Simulation summary

Within EAM (force field), Ti2CuAg3 in P-6m2 is found to have a transverse speed of sound in a polycrystal of 1.896 km/s and an elastic Debye temperature of 248.1 K.
Within PBEsol, Cs₂Li₂MgZnS₄ in C222, #21 is found to have a transverse speed of sound in a polycrystal of 2.371 km/s and an elastic Debye temperature of 274.4 K.
Ga₃Al₂Bi₄Sb in P1, #1 was studied in PET-OMat-S (machine-learned potential), where its transverse speed of sound in a polycrystal equals 1.902 km/s and its elastic Debye temperature equals 195.9 K.
Ag₃In₂GaO₆ in C2/m, #12 was studied in PBEsol, where its transverse speed of sound in a polycrystal equals 2.258 km/s and its elastic Debye temperature equals 317.1 K.
Mg₃Ta₂NbN₆ in C2/m, #12 was studied in PET-OMat-S (machine-learned potential), where its transverse speed of sound in a polycrystal equals 4.059 km/s and its elastic Debye temperature equals 609.4 K.
K₂CaIBr₃ in Cm, #8 was studied in PBEsol, where its transverse speed of sound in a polycrystal equals 1.616 km/s and its elastic Debye temperature equals 165.2 K.
Within PBEsol, Ag₂PbSiS₂Se₂ in C2, #5 is found to have a transverse speed of sound in a polycrystal of 1.474 km/s and an elastic Debye temperature of 174.3 K.
Cs₂Cd₂SnTe₄ in C2/m, #12 was studied in PBEsol, where its transverse speed of sound in a polycrystal equals 1.478 km/s and its elastic Debye temperature equals 147.0 K.
SrCo₃AlGa in P6₃/mmc, #194 was studied in SevenNet-0 (machine-learned potential), where its transverse speed of sound in a polycrystal equals 2.932 km/s and its elastic Debye temperature equals 386.5 K.
Within PBEsol, GaVO₄ (gallium orthovanadate) in Cmcm, #63 is found to have a transverse speed of sound in a polycrystal of 3.613 km/s and an elastic Debye temperature of 529.5 K.
Within PBEsol, Na₂AgScCl₆ in R3̄, #148 is found to have a transverse speed of sound in a polycrystal of 1.772 km/s and an elastic Debye temperature of 206.7 K.
Cd₃Al₃Sb₂AsSe₃ in Cm, #8 was studied in PET-MAD-S 1.6 (machine-learned potential), where its transverse speed of sound in a polycrystal equals 2.207 km/s and its elastic Debye temperature equals 242.3 K.
Within MACE-MPA-0 (machine-learned potential), ordered Mo₂.₅W₀.₅Pt in C2/m, #12 is found to have a transverse speed of sound in a polycrystal of 2.019 km/s and an elastic Debye temperature of 271.1 K.
Within MACE-MPA-0 (machine-learned potential), Ba₄SrAu₂S₇O in Cm, #8 is found to have a transverse speed of sound in a polycrystal of 1.730 km/s and an elastic Debye temperature of 192.0 K.
ordered CdAs₁.₂₅P₀.₇₅ in P2, #3 was studied in PBEsol, where its transverse speed of sound in a polycrystal equals 2.069 km/s and its elastic Debye temperature equals 239.9 K.
Zr₈Co₂NiPd in P422, #89 was studied in EAM (force field), where its transverse speed of sound in a polycrystal equals 1.976 km/s and its elastic Debye temperature equals 249.9 K.